First-principles data

| Formula | Space group | Case | Method | Remark | A(⁹¹Zr) principal value (smallest in magnitude) [MHz] | ⁹¹Zr hyperfine interaction tensor eigenvalue of second-largest magnitude [MHz] | Largest-magnitude principal value of the ⁹¹Zr hyperfine tensor [MHz] |
|---|---|---|---|---|---|---|---|
| HfZrO4 | Pc | Al on Zr's site next to W on Hf's site, polar orthorhombic phase, Hf and Zr in alternate (001) planes, charge -3, spin 1, about C1 symmetry, nucleus: Zr with 7 O at 2.04 to 2.29 Å, 3.44 Å from the atom with the most spin | HSE06 | hardly checked against measurements for such a metal; the isotropic part is numerically unsure by about 3 MHz; the isotropic part lacks core polarization | -6.19 | -7.14 | -7.76 |